Computed values

crystal & space group & system & method & remark & shortest B–O bond length, q = +3 [angstrom] & displacement of B from the lattice site in charge state +3 [angstrom] & shortest B–O bond length, q = 0 [angstrom] & displacement of B from the lattice site in charge state 0 [angstrom] & shortest B–O bond length, q = -1 [angstrom] & displacement of B from the lattice site in charge state -1 [angstrom] \\
\hline
monoclinic ZrO$_{2}$ & P2$_{1}$/c, monoclinic & B$_{Zr}$ & DD-RSH-CAM & this charge state isn't settled & 1.35 & 1.43 & 1.36 & 1.33 & 1.36 & 1.32 \\